formula & symmetry & method & enthalpy of formation [eV atom⁻¹] \\
\hline
CaZn2GeSi & I-4m2 & DFT-r2SCAN & -0.24 \\